Bi<sub>4</sub>Sb<sub>4</sub>SeS<sub>3</sub>Te<sub>8</sub>, two-dimensional structure by SevenNet-0+D3(BJ) (machine-learned potential) => enthalpy of formation -0.17 eV atom⁻¹
MgZn<sub>2</sub>O<sub>3</sub> (Cm) by PBE+D3 => enthalpy of formation -2.01 eV atom⁻¹
ordered Ga<sub>0.75</sub>Al<sub>0.25</sub>As (Cm) by PBE+D3(BJ) (remark: doubtful: it includes the strain energy of another functional's geometry) => enthalpy of formation -0.35 eV atom⁻¹
β-anhydrous magnesium chloride (P-3m1), two-dimensional structure, 1 ML by LDA (remark: doubtful: it includes the strain energy of another functional's geometry) => enthalpy of formation -2.07 eV atom⁻¹
MgZnRh4O8 (F-43m) by SevenNet-l3i5 (machine-learned potential) => enthalpy of formation -1.07 eV atom⁻¹
InGaSSe (P3m1) by PET-OMAD-S+D3(BJ) (machine-learned potential) => enthalpy of formation -0.53 eV atom⁻¹
scandium orthoaluminate (C2/m) by PBEsol (remark: doubtful: it includes the strain energy of another functional's geometry) => enthalpy of formation -3.28 eV atom⁻¹
Hf4ZrC5 (C2/m) by r²SCAN (remark: doubtful: it includes the strain energy of another functional's geometry) => enthalpy of formation -1.12 eV atom⁻¹